Simulation summary

4H-silicon carbide, carbon–carbon complex (C_i–C_i), lowest-energy configuration for each charge state | DD-r2SCAN (remark: not checked against measurements) | algebraically smallest eigenvalue of Pij, the elastic dipole tensor, in the 0 charge state (positive if the crystal expands) 12.5 eV | intermediate eigenvalue of the elastic dipole tensor in charge state 0 (positive for lattice expansion) 17.2 eV | highest principal component of the elastic dipole tensor, P_max (charge state 0, positive for expansion of the host) 65.7 eV
alpha-alumina (No. 167), fluorine–chlorine complex (F_O–Cl_O), lowest-energy configuration for each charge state | DFT-r2SCAN (remark: not checked against measurements) | algebraically smallest eigenvalue of Pij, the elastic dipole tensor, in the 0 charge state (positive if the crystal expands) 19.5 eV | intermediate eigenvalue of the elastic dipole tensor in charge state 0 (positive for lattice expansion) 30.9 eV | highest principal component of the elastic dipole tensor, P_max (charge state 0, positive for expansion of the host) 40.4 eV